DFT results

[hybrid DFT (HSE06)] Ir3Si in I4/mcm, Co substituting for Si, 1 in 8 (remark: doubtful: it includes the strain energy of another functional's geometry): substitutional energy = 2.5 eV
[rev-vdW-DF2] SrPd3Si in C2/m, Pt substituting for Pd (12-fold site), 1 in 18 (remark: doubtful: it includes the strain energy of another functional's geometry): substitutional energy = -0.3 eV
[hybrid DFT (HSE06)] IrPt4Pd3 in C2/m, No. 12, Zn_{Pd} (next to 4 Pd and 8 Pt), 1 of 12 replaced (remark: doubtful: it includes the strain energy of another functional's geometry): substitutional energy = -1.7 eV
[r2SCAN+SOC] ZrPdSi in Pnma, No. 62, As_{Si}, 1 of 8 replaced: substitutional energy = -0.1 eV
[DFT (PBEsol)] Hf6FeTe2 in P31m, P substituting for Te, 1 in 6: substitutional energy = -1.3 eV
[vdW-DF3-opt1] YRu2Ga2B in P4/mmm, No. 123, Au_{Ru}, 1 of 8 replaced (remark: doubtful: it includes the strain energy of another functional's geometry): substitutional energy = 1.7 eV
[SG4] Zr3NbCu2 in P4/mmm, No. 123, Ta_{Nb}, 1 of 4 replaced: substitutional energy = 0.1 eV
[PET-OMat-S (machine-learned potential)] Sr2IrPt3Ge4 in C222, No. 21, Ba_{Sr}, 1 of 6 replaced: substitutional energy = 0.4 eV